Calculated properties

Ru$_2$ZrY (#123), (114) surface plane / DFT-PBEsol / work function φ 3.51 eV
BiHg$_2$Cs (#62), (011) surface plane / DFT (r2SCAN) / work function φ 2.31 eV
Ga$_2$Ta$_3$N (#213), (110) surface plane / DFT (r2SCAN) / work function φ 4.24 eV
Ca2Rh3Ga5 (Ibam), (101) surface / DFT (r2SCAN) / work function φ 3.79 eV
K$_7$Cs$_6$ (#194), (10-14) surface plane / r2SCAN+rVV10 / work function φ 2.13 eV
Pt$_7$Sc (#225), (110) surface plane / DFT (r2SCAN) / work function φ 4.97 eV
Mn$_{10}$Si$_3$Sb$_3$ (#189), (10-12) surface plane / DFT (r2SCAN) / work function φ 4.22 eV
NiW (#11), (012) surface plane, spin-unpolarized / DFT (r2SCAN) / work function φ 4.93 eV
CuPSe (Pnma), (011) surface / DFT-PBEsol / work function φ 5.21 eV
ThY$_4$N$_5$ (#87), (310) surface plane / r2SCAN+rVV10 / work function φ 1.69 eV
In3Te2 (R-3m), (01-12) surface / RPBE / work function φ 4.14 eV
Hf5Sn2 (P-3m1), (10-17) surface / DFT (r2SCAN) / work function φ 4.12 eV